r²SCAN-D4//ωB97X-D3(BJ) predicts that the gas-phase dissociation In(SiMe3)Cl2 → In(SiMe3)Cl + Cl (remark: not checked against measurements) has a bond dissociation energy D_0 of 3.91 eV. r²SCAN+rVV10 gives the reaction Cl* + H* → HCl(g) (recombinative desorption) at neighbouring atoms of two dimers in one row (Si-Cl and Si-H) on otherwise clean Si(001)-2×1 in which the first atom's dimer partner is one Sb atom (slab model with a 2.36 nm² lateral cell) (remark: this method missed its lab check on barriers; the saddle may be that of another motion) an activation energy barrier (E_a) of 2.75 eV, a reverse barrier from an intermediate of 0.16 eV and an energetic span of the reaction path, desorption included (largest rise from any state to a later one) of 3.00 eV. r²SCAN+rVV10 gives adsorbed SiF₄ on unpassivated Ge(100) with a p(2×2) buckled-dimer reconstruction (not dissociated, surface concentration 0.78E14 cm-2) an adsorbate charge state from Bader charge analysis (net charge, electron gain negative) of -0.06 e and a ΔE_vac on adsorption of 0.00 eV. HSE06 on r²SCAN geometries predicts that an interstitial indium impurity in amorphous hydrogenated silicon-rich nitride (SiN:H, 13% H) (most stable site in each amorphous cell, cell-averaged) (remark: not checked against measurements; the glass is a bond-switching model; a charge between them is left out, as it didn't stay on the guest; inside a band) has a (+3/+1) defect level above the top of the valence band of -0.01 eV. HSE06 on r²SCAN+rVV10 geometries predicts that Sr in place of Hf paired with a vacancy of O at the 180° domain wall on (010) in polar orthorhombic (Pca21) Hf0.5Zr0.5O2 (with the tetragonal pattern kept and the polar layers in register, cations ordered in planes that alternate along c, charge 0, defect at (0, 0, 0) and (0.25, -0.25, 0.25) of the non-polar parent's cell, 3-fold O site, one defect per 53 Å² of wall) (remark: not checked against measurements; the defect partly reverses its neighbours; the defect changes its form as the wall passes; a layer can be half reversed, so the wall's places are only nominal; the wall slides freely from some places; a lower form on the path isn't counted) has a defect–wall interaction energy, with attraction counted as positive of 0.460 eV. ωB97M-V//ωB97X-D3(BJ) predicts that the gas-phase dissociation SnMe2Br2 → SnMeBr2 + CH3 (remark: not checked against measurements) has a bond dissociation energy D_0 of 2.87 eV. DFT-r2SCAN predicts that an H atom (neighbours In at 1.85 Å (which has 5 O), In at 1.91 Å (5 O); nearest O at 2.56 and 2.64 Å) at interstitial H (charge -1; as H on metal; nearest metals In at 1.8 Å, In at 1.9 Å, Zn at 3.1 Å, In at 3.3 Å and Ga at 3.3 Å) in amorphous 4:1:1 indium-gallium-zinc oxide (remark: such values missed their lab check, which had only other elements; a learned potential made the glass; usually not the lowest form at this charge) has a nuclear quadrupole coupling constant C_Q of ²H of 0.074 MHz and a quadrupolar asymmetry parameter η_Q of 0.05. r²SCAN ΔSCF predicts that an O atom (neighbours Zn at 1.99 Å (which has 4 O), Zn at 2.00 Å (4 O), Zn at 2.02 Å (3 O), Zn at 2.03 Å (3 O); 1.81 Å from the defect) at an O vacancy holding two H (charge 0; as two H on metals; the missing O was bonded to 4 Zn; nearest metals Zn at 1.9 Å, Zn at 2.0 Å, Zn at 2.1 Å, Zn at 2.1 Å and Zn at 3.7 Å) in amorphous In-Ga-Zn oxide (In:Ga:Zn = 1:1:4) (remark: not checked against measurements; a learned potential made the glass; includes a lasting rearrangement of the glass) has a ΔBE(O 1s) relative to the O mean in the defect-free film of 0.02 eV. HISS gives a pair made of a hydrogen interstitial and gallium at the silicon position in α-quartz SiO₂ (M_tot = 0 μ_B at q = 0, M_tot = 1 μ_B at q = -1) (remark: it has rearranged away from the named sites; one charge is never the lowest (negative U); such values missed their lab check) a vertical optical ionization energy, electron to the conduction band, initial charge state -1 of 3.80 eV and an E_em for hole capture at q = -1 (vertical, if radiative) of 5.17 eV. r²SCAN+rVV10 predicts that the polar Pca2₁ phase of Hf₀.₅Zr₀.₅O₂ with 6.25 cat.% Ce ((001) layer under equibiaxial strain of +2%, one Hf₁₅Zr₁₅Ce₂O₆₄ special quasi-random cell, domain-wall-free switching through Pbcm with oxygen displaced across the cation layers) (remark: this method missed its lab check; real films switch at far lower fields) has an ideal coercive field from the steepest point of the switching energy profile, forward of 14.6 MV/cm and an intrinsic coercive field from the maximum slope of the switching path, backward of 14.5 MV/cm. DFT-r2SCAN gives Cl on Pt's site in Pt2Si (I4/mmm) (remark: not checked against measurements) a relative formation energy of Cl (most stable site = 0) under extreme Pt-rich conditions, at which a native defect forms at no energy cost of 1.00 eV, a relative formation energy of Cl (most stable site = 0) under extreme Si-rich conditions, at which a native defect forms at no energy cost of 0.00 eV and a formation energy relative to the most stable Cl site, at the midpoint of the chemical potential range of 0.00 eV. RPBE//rev-vdW-DF2 predicts that CH₃CHCH₂ on W(110) (remark: the same calculation in rev-vdW-DF2 missed its lab check) has a ΔE_ads (negative for stable adsorption) of -0.84 eV and an E_f (vs. CH₄(g), H₂(g)) of 2.19 eV. r²SCAN+rVV10 predicts that one Ar atom in hydrogenated amorphous silicon carbonitride (a-SiCN:H, 21 at.% H, Si₄₆N₃₂C₂₆H₂₈ cell) (at rest in the deepest energy well of a single cell, centered 2.08 Å from the closest atom of the undisturbed matrix, with a closest contact of 2.59 Å between Ar and H) (remark: the glass is a bond-switching model; bonds of the glass change) has a highest harmonic frequency of the guest (host atoms fixed) of 110 cm^-1, a rigid-host harmonic frequency ω of guest mode 2 (in descending order of frequency) of 70 cm^-1 and a 3rd highest harmonic eigenfrequency of the guest with the glass immobilised of 50 cm^-1. r²SCAN-D4//PBE0-D3(BJ) predicts that the gas-phase reaction ZnCl(OSiH3) → ZnCl + OSiH3 (remark: not checked against measurements) has a BDE at 298 K of 404.9 kJ mol⁻¹. RPBE on r²SCAN geometries predicts that a single interstitial Cu atom in a-W₃₉Si₂₃N₃₈ (relaxed from the largest voids, site-averaged) (remark: not checked against measurements; a learned potential made the glass) has a formation energy with μ_Cu = E(bulk Cu) of 0.42 eV. ωB97M-V//r²SCAN+rVV10 predicts that tBuNH2 adsorbed on fluorinated monoclinic HfO2(-111), with 18.3 F per nm² (not dissociated, surface concentration 0.76E14 cm-2) (remark: not checked against measurements; the surface is metastable, as it has a lower form; a bond of the surface opens) has a binding energy to the surface (negative if bound) of -1.64 eV. ωB97M-V//ωB97X-D3(BJ) predicts that the process CrOBr₃(g) + e⁻ → CrBr₃(g) + O⁺(g) + 2e⁻ (remark: not checked against measurements; unsure, as CCSD(T) disagrees) has a thermochemical threshold at 0 K of 17.40 eV. DD-PBE0 on HSE06 geometries predicts that a substitutional sulfur dopant in diamond cubic Si (Fd3̄m) (charge +1, spin 1/2, about C3v symmetry, nucleus: Si with 4 Si at 2.35 to 2.37 Å, 3.76 Å from the atom with the most spin, mean of 6 alike) has a N↑ − N↓ in the atom's Voronoi cell of 0.009 electrons. RPBE predicts that a 2-atom Ni cluster on bare β-Mo2N(001) (lowest form found, unreacted with the surface) (remark: the same calculation in r2SCAN+rVV10 missed its lab check) has an energy released per atom when isolated adatoms aggregate into the cluster (positive if exothermic) of -0.15 eV, an energy to remove one atom from the cluster as an isolated adatom of -0.30 eV, an energy per atom above the bulk-metal reference of 0.76 eV and a mean adsorption energy per atom relative to free atoms (positive = exothermic) of 3.37 eV. HSE06 on r²SCAN geometries gives an O vacancy (charge +1; the missing O was bonded to 2 In and 1 Ga; nearest metals Ga at 1.8 Å, In at 2.2 Å, In at 2.6 Å, In at 3.2 Å and In at 3.4 Å) in amorphous In-Ga-O with In:Ga = 2:1 (remark: not checked against measurements; a learned potential made the glass; it may ionize in a larger cell; this form is never the stable one in HSE06) an In, Ga and H hyperfine-induced ESR width (SD of the full spectrum about its centre) of 108.0 mT, a residual In, Ga and H hyperfine-induced ESR width without the dominant nucleus (SD of the full spectrum about its centre) of 59.4 mT and a spin-density participation ratio normalised to a cell of about 180 atoms of 0.047. rev-vdW-DF2//r²SCAN+rVV10 gives the etch step *Ga + *OH + HCl(g) → *Ga-Cl + H2O(g) (HCl turning OH into H2O) on GaN(0001) with a mixed termination of 75% Ga–OH and 25% Ga–H₂O (periodic surface cell, 1.05 nm² in area) (remark: not checked against measurements; a better way to the gas may need less; other bonds change too; the polar slab has an unscreened field; the surface is metastable, as it has a lower form) an energy to desorb the gaseous product of 0.37 eV. HSE06-D3(BJ)//r²SCAN+rVV10 gives gaseous AlF2(CH3) (remark: only r2SCAN+rVV10 has a lab check's verdict) an E(dimer) − 2E(monomer), per dimer of -1.99 eV. HSE06 on r²SCAN geometries gives an O atom (bonded to 1 In, 1 Ga and 1 Zn; 3.37 Å from the defect) at an O vacancy holding one H (charge +1; as H on metal; the missing O was bonded to 3 In; nearest metals In at 2.2 Å, In at 2.2 Å, In at 3.0 Å, Zn at 3.2 Å and In at 3.7 Å) in low-density amorphous InGaZnO₄ (4.75 g/cm³) (remark: such values missed their lab check; a learned potential made the glass) a C_Q (e²qQ/h) of ¹⁷O of 6.04 MHz. scalar-relativistic r²SCAN gives a pair of neutral Mg and Lu atoms in vacuum (lutetium projectile, magnesium target at rest, energies in the laboratory system, classical scattering by the repulsive branch of the lowest state identified) (remark: not checked against measurements) a S_n at 820 eV of 670 eV Å², a S_n at 2460 eV of 1150 eV Å², a S_n at 8199 eV of 1960 eV Å² and a S_n at 24596 eV of 2960 eV Å².